{"compound": "MnFeSi2", "space_group": "P21", "system": "(100) surface, 13.3 Å film", "method": "PBEsol+DMFT", "long-time d-shell moment in the paramagnet (maximum over sites) [μ_B]": 2.821, "largest instantaneous d-electron local moment [μ_B]": 3.106}